Simulation summary

We ran PBEsol on r2SCAN geometries on Sb on Ta's site in Ta4N3 (space group I4/mmm) (vacancy-ordered rock-salt structure, the lowest of the inequivalent sites) (remark: not checked against measurements) and found that its solution energy of Sb relative to bulk Sb and bulk Ta is 4.72 eV.
We ran r2SCAN molecular dynamics on one impact of a neutral 50 eV Ar atom on clean (1̄11) surface of monoclinic HfO₂ (θ = 75°, impact parameters 1.67 Å to Hf at 0.9 Å below the top and 1.94 Å to O at 0.4 Å below the top, T = 0 K, snapshot at maximum force on the projectile) (remark: one trajectory, not a mean) and found that its force on the bombarding species is 20.0 eV/Å, its internuclear distance between the projectile and the closest Hf atom is 1.95 angstrom, its depth of the incident particle beneath the highest host atom (negative when above) is -0.92 angstrom and its instantaneous projectile kinetic energy is 43.81 eV.
We ran r2SCAN+rVV10 on the reaction Sn(dmae)2* + Hdmae(g) → Sn(dmae)3* + H* (on O) (dmae = 2-dimethylaminoethoxide) at a top Sn atom (originally bonded to 5 O) on clean (110) facet of rutile-structured SnO₂ (1.29 nm² surface cell) (remark: not checked against measurements; a state may be metastable; crowded by its periodic images; sensitive to the slab's thickness; the last uptake includes an O atom's return to its site) and found that its reaction energy of the ligand's uptake is -2.29 eV.
When adsorbed Si₃H₈ reacting with adsorbed Br to give adsorbed SiH₃SiH₂SiH₂ plus adsorbed HBr on the Si-terminated (101̄2) surface of NbSi₂ precovered with 6.5 Br per nm² (surface cell area 1.53 nm²) is calculated with r2SCAN+rVV10//rev-vdW-DF2 (remark: the same calculation in rev-vdW-DF2 missed its lab check on clean surfaces' barriers; the surface itself rearranges; an adsorbed state may be short-lived; the layer rearranges into a higher form than its reference, and a lower one may exist; only an estimate, as no saddle converged), the transition-state energy relative to the separately adsorbed reactants is 2.31 eV and the transition-state energy relative to the separately adsorbed products is 1.88 eV.
We ran DD-PBE0 on HSE06 geometries on Au on Si's site next to Se on Si's site in diamond cubic Si (space group Fd-3m) (charge +1, spin 1, about C3v symmetry, nucleus: Si with 4 Si at 2.33 to 2.36 Å, 3.74 Å from the atom with the most spin, mean of 3 alike) (remark: the ground state is unsure) and found that its site spin magnetisation (Voronoi-cell integration) is 0.009 electrons.
When the reaction OH* + MeOH → OMe* + H2O (surface group's replacement) on hydroxylated bixbyite In₂O₃(111) with 3.4 bridging OH/nm² (1.78 nm² surface cell) is calculated with r2SCAN+rVV10, the zero-point energy correction to the activation energy from the adsorbed state is -0.01 eV, the change in the transition-state energy on including ZPE, versus separated reactants is 0.06 eV, the ZPE(adsorbed state before reaction) − ZPE(separated reactants) is 0.07 eV and the ZPE(separated products) − ZPE(separated reactants) is -0.06 eV.
When an In atom (neighbours O at 2.09, 2.11, 2.13 and 2.14 Å; nearest metal Zn at 3.11 Å; 2.34 Å from the defect) at an O vacancy (charge +2; the missing O was bonded to 1 In, 1 Ga and 1 Zn; nearest metals In at 2.3 Å, Zn at 2.7 Å, Zn at 2.7 Å, Ga at 3.2 Å and Ga at 3.4 Å) in amorphous mixed oxide of indium, gallium and zinc in the atomic proportions 4:2:3 is calculated with LAK ΔSCF on r2SCAN geometries (remark: not checked against measurements; a learned potential made the glass; includes a lasting rearrangement of the glass; without the cell's charged background, about 0.2 eV higher per unit of positive charge), the indium 3d core-level binding energy minus its mean value in the film without defects is 0.66 eV.
We ran r2SCAN ΔSCF on r2SCAN+rVV10 geometries on a W atom (bonded to 6 F, and to O of the surface) of intact adsorbed WF6 on hydroxylated (111)-oriented MgO slab with 13.1 bridged OH groups per nm² (surface coverage 1.09 nm⁻²) (remark: not checked against measurements; at best metastable, as a reacted form is lower; a bond of the surface opens; less sure, as electrons probably drifted into a level that the hole pulls down; less sure for a transition metal in a compound) and found that its XPS chemical shift of W 4f7/2 vs. W bonded to 6 F in WF₆(g) is -6.28 eV and its final-state contribution to the W 4f7/2 core-level shift relative to W bonded to 6 F in gas-phase WF₆ is -1.66 eV.
When the reaction Ru(chd)(CO)3* → Ru(chd)(CO)2* + CO* on Al/Ru-terminated RuAl(110) (chd: 1,3-cyclohexadiene) is calculated with r2SCAN+rVV10//rev-vdW-DF2 (remark: the same calculation in rev-vdW-DF2 missed its lab check; the barrier may be too low, as DFT didn't follow the whole path; the slab's lower magnetic state isn't used), the activation energy (Ea) relative to the adsorbed reactant state is 0.24 eV and the transition-state level on the energy profile, with the gas-phase reactant as zero is -4.12 eV.
When vacancy-mediated migration of W in zirconium disilicide (ZrSi₂) (space group Cmcm, No. 63) (substitutional on the Zr site, bound to V_Zr, lattice parameters c < a < b) is calculated with r2SCAN (remark: this method missed its lab check; an upper bound), the Q at fixed vacancy concentration is 4.28 eV.
When the first intermediate in the aqueous cleavage of the Si-Si bond of SiF-Si at a corner of a ten-atom cage cut from silicon and capped with H, as on a (111) face (a cluster model of silicon) by water (helped by NH3) (3 further explicit waters, etchant at 1 mol/L, associative path; at this point: adduct) is calculated with B3LYP-D4/C-PCM, the d(Si–Si) for the bond to the leaving group is 2.361 angstrom, the internuclear separation R(Si–O) of the new bond is 1.704 angstrom and the ∠(new ligand–central atom–leaving group) is 118 °.
When a Ga atom (bonded to 6 O at 1.93 to 2.34 Å) in amorphous In-Ga-O with In:Ga = 1:1 (quenched structure 6, no defects) is calculated with r2SCAN (remark: such values missed their lab check; a learned potential made the glass), the ⁷¹Ga quadrupole coupling constant (C_Q) is 17.6 MHz and the η (EFG) is 0.57.
We ran r2SCAN+rVV10 on a surface Si atom (bonded to 4 Ti and Si, and to Ti of the adsorbate; level with the adsorbate-free surface's top heavy atom; one of 2 alike) beside intact adsorbed Ti(OiPr)4 on bare, unpassivated (001) surface of the C54 polymorph of TiSi₂ (surface coverage 0.64 nm⁻²) (remark: the thin slab distorts; the surface is metastable, as it has a lower form) and found that its smallest bonded Si–Ti distance is 2.53 angstrom, its largest bonded Si–Ti distance is 2.79 angstrom, its d_Si-Si is 2.53 angstrom and its r(Si_surf–Ti_ads) is 2.67 angstrom.
We ran HSE06 at r2SCAN's lattice on B on Al's site next to Zr on Al's site in wurtzite AlN (space group P63mc) (charge +1, C1 symmetry) (remark: the structure may be metastable in r2SCAN; the defect has a further local mode, which wasn't calculated) and found that its interatomic distance d_B–N from the defect B, averaged over 3 adjacent N atoms is 1.651 angstrom.
When cleavage of iodine from surface-bound SiH₂I₂, with SiH₂I and I both staying adsorbed, on Mo₅Si₃(110) terminated by silicon is calculated with harmonic transition-state theory on optB88-vdW//rev-vdW-DF2 (remark: the same calculation in rev-vdW-DF2 missed its lab check on barriers; the barrier may be too low, as DFT didn't follow the whole path; it probably has a faster way to split), the log10 k_fwd (s⁻¹) at 200 °C is 8.0, the log10 k_fwd (s⁻¹) at 300 °C is 8.9, the log10 k_fwd (s⁻¹) at 400 °C is 9.5, the log₁₀(k_−1/s⁻¹), reverse step, per site with θ = 1 for each reacting adsorbate, T = 300 °C is 0.7 and the log10 of the reactive sticking probability at 300 °C is 0.0.
When gaseous H3PO3 (name: phosphonic acid) is calculated with G0W0@ωB97X-D3(BJ)//ωB97X-D3(BJ), the binding energy of occupied level 7 counted down from the HOMO, degenerate levels counted once is 19.2 eV.
We ran r2SCAN-D4//ωB97X-D3(BJ) on WOCl₄·THF(g) → WOCl₃·THF(g) + Cl(g) (thf: tetrahydrofuran) (remark: not checked against measurements) and found that its bond dissociation energy D_0 is 2.82 eV.
We ran r2SCAN+rVV10 on isolated Co(ads) at step B (triangular microfacet) of Zr(0001) (remark: functionals disagree on its spin; the slab's magnetism may be an artefact) and found that its E(step foot) − E(terrace) is -0.699 eV.
When the second transition state in the aqueous cleavage of the Si-O bond of Si(OSiH3)3-OH (a cluster model of SiO2) by OH⁻ with N(CH3)4⁺ (3 further explicit waters, etchant at 1 mol/L, its parts already together, associative path; at this point: Si-O breaks and H transfer) is calculated with B3LYP-D4/C-PCM, the interatomic distance r(Si-O) for the bond to the departing group is 2.408 angstrom and the imaginary-mode frequency νi (magnitude) is 186 1/cm.
When the band of the Si-N stretch of NH2 bonded to Si (mixed with the motion of the slab's own bonds; one mode per cell) at the reacting site before the step N-H* + SiCl4 → N-SiCl3* + HCl on β-Si3N4(0001) with 6.0 NH2 and 6.0 NH per nm² (1.5 nm² cell) is calculated with r2SCAN+rVV10 (remark: not checked against measurements), the out-of-plane IR intensity per cell is 21 km/mol.
We ran transition-state theory on RPBE//r2SCAN+rVV10 on the reaction SiCl3* → SiCl2* + Cl* (further dissociation; following Si2Cl6 → SiCl3* + SiCl3*; the grafted Si is bonded to one O of the surface; SiCl3 = trichlorosilyl) on clean w-ZnO(101̄0) (1.34 nm² surface cell) (remark: not checked against measurements) and found that its base-10 logarithm of the barrier-crossing rate constant in s⁻¹ at 100 °C is 7.3, its base-10 logarithm of the barrier-crossing rate constant in s⁻¹ at 200 °C is 8.4, its base-10 logarithm of the barrier-crossing rate constant in s⁻¹ at 300 °C is 9.1 and its base-10 logarithm of the barrier-crossing rate constant in s⁻¹ at 400 °C is 9.6.
We ran r2SCAN on Fd-3m Si_(1−x)Mg_x with x = 1.56% (7.7×10²⁰ substitutional Mg atoms per cm³) (neutral dopants in a periodic supercell, undoped r2SCAN lattice parameters) (remark: not checked against measurements) and found that its theoretical bandgap variation arising from impurity-induced lattice strain alone is 0.015 eV.
When an Ir-for-Si substitution in quartz (silicon dioxide) (space group P3₂21, No. 154) (charge -2, spin 1/2, about C1 symmetry, nucleus: O with 2 Si at 1.59 to 1.64 Å, 4.35 Å from the atom with the most spin) is calculated with HSE06, the ¹⁷O A_iso is -2.27 MHz, the anisotropic ¹⁷O hyperfine coupling constant b (A∥ = a + 2b) is -0.46 MHz, the ¹⁷O quadrupolar coupling constant CQ is -5.09 MHz, the quadrupole asymmetry parameter is 0.36, the site spin magnetisation (Voronoi-cell integration) is 0.003 electrons and the p-orbital spin population in the atom's PAW sphere is 0.001 electrons.
When a Ga atom (bonded to 4 O at 1.82 to 1.89 Å) (the highest in coupling of 5 such) in amorphous In-Ga-O with In:Ga = 1:5 (quenched structure 6, no defects) is calculated with r2SCAN (remark: such values missed their lab check; a learned potential made the glass), the ⁷¹Ga quadrupole coupling constant (C_Q) is 11.5 MHz and the η (EFG) is 0.86.
We ran r2SCAN on an In atom (bonded to 5 O at 2.10 to 2.18 Å) in amorphous mixed oxide of indium, gallium and zinc in the atomic proportions 4:1:1 (quenched structure 5, no defects) (remark: such values missed their lab check, which had only other elements; a learned potential made the glass) and found that its quadrupole coupling constant C_Q of ¹¹⁵In is -164 MHz and its η (EFG) is 0.89.
We ran harmonic transition-state theory on rev-vdW-DF2 on the surface reaction AlH(CH₃)₂(ads) → Al(CH₃)₂(ads) + H(ads) on Al/Ni-terminated NiAl(110) initially covered with CH₃ at 7.5 per nm² (surface cell area 0.94 nm²) (remark: this method missed its lab check on clean surfaces' barriers; the layer rearranges into a lower form than its reference; an adsorbed state may be short-lived; the layer has a lower arrangement that the search missed; counts from the reactant's rearranged layer; the top may be too high, as its layer is in a higher form than the reactant's) and found that its log10 k_fwd (s⁻¹) at 200 °C is 10.7, its log10 k_fwd (s⁻¹) at 300 °C is 11.1 and its log10 k_fwd (s⁻¹) at 400 °C is 11.4.
When SiMe3(NHSiMe3) adsorbed on Si0.5Ge0.5(100)-(2×1), with one Cl on each dimer atom (coverage 0.82 per nm², intact) is calculated with RPBE-D3//r2SCAN+rVV10 (remark: not checked against measurements; one random arrangement of the alloy), the adsorption energy (negative if bound) is -0.48 eV.
We ran LDA on tetragonal P42/nmc HfO₂ with Y substituting 6.25% of the cation sites and charge-compensating vacancies on 1.56% of the O sites (in-plane cell vectors of the polar phase's (001) plane scaled by +3% biaxial strain, own orientation of lowest energy, one special quasi-random Hf₃₀Y₂O₆₃ cell) (remark: the same calculation in r2SCAN+rVV10 missed its lab check; the tetragonal cell is distorted, and is tetragonal only on average) and found that its energy referenced to the polar Pca21 film is 5.2 meV per formula unit.
We ran HSE06 on a Ni-for-Si substitution in 3C-carborundum (space group F4̄3m, No. 216) (3C polytype, charge +1, spin 1/2, about C3v symmetry, nucleus: C with 4 Si at 1.89 Å, 4.78 Å from the atom with the most spin, mean of 3 alike) and found that its principal ¹³C hyperfine coupling constant of smallest magnitude is 3.76 MHz, its ¹³C hyperfine tensor eigenvalue with the second-largest absolute value is 4.10 MHz, its largest-magnitude principal value of the ¹³C hyperfine tensor is 5.90 MHz and its core-polarization contribution to the ¹³C isotropic hyperfine coupling constant is -0.36 MHz.
When the aqueous cleavage of the Si-Si bond of Si(OH)3-SiH2PH2 (a cluster model of phosphorus-doped silicon) by F⁻ (extra explicit waters: 3, etchant: 1 M, mechanism: associative, path: alternative to the lowest found) is calculated with r2SCAN-D4/SMD//B3LYP-D4 (remark: this method missed its lab check), the overall free-energy barrier ΔG‡ (25 °C, largest climb from the reactants or any earlier minimum) is 45.1 kJ mol⁻¹.
When a Zn-for-Ga substitution complexed with an Al-for-Ga substitution in wurtzite gallium(III) nitride (space group P6₃mc, No. 186) (charge 0, spin 1/2, about C1 symmetry, nucleus: N with 3 Ga at 1.95 Å and 1 Zn at 2.24 Å, with the most spin) is calculated with r2SCAN on HSE06 geometries (remark: in a test radical the isotropic part was over 25% off the all-electron value), the isotropic ¹⁴N hfcc is 27.1 MHz and the ¹⁴N anisotropic hyperfine constant b (A∥ = a + 2b) is 18.9 MHz.
When interstitial H near the interface of Si3N4 on GaN(1-100) (0.8 Å into the amorphous Si3N4 from interface 2, bonded to 1 N at charge +1, bonded to 1 Ga + 1 Si at charge -1) is calculated with TASK (remark: one site in one model; the same calculation in HSE06 missed its lab check), the Hubbard U of the defect level, U_eff, with q = 0 as the middle charge state is -3.81 eV.